Within HSE06 hybrid DFT, LaZn2PN4 [I-42m] is found to have a theoretical electronic band gap of 3.22 eV. As measured, K3Ta3O6(BO3)2 (P-62m) has a band gap of 4.1 eV (powder, solid-state synthesis, later study). K3Ta3O6(BO3)2 [P-62m] was studied in HSE06 hybrid DFT, where its theoretical electronic band gap equals 4.24 eV.